Within PBEsol, In3Ga4P4As3 in R3m (-3% biaxial strain in the (0001) plane) is found to have a ΔE vs. the undeformed cell of 20.98 meV atom⁻¹ and a mean in-plane stress σ∥ (positive = tensile) of -4.901 GPa.
Within MACE-MPA-0 (machine-learned potential), ScFe₅ in P6/mmm (shear strain of +4.5% between the [1-100] and [11-20] directions) is found to have a ΔE vs. the undeformed cell of 6.552 meV atom⁻¹ and a shear stress component of 3.434 GPa.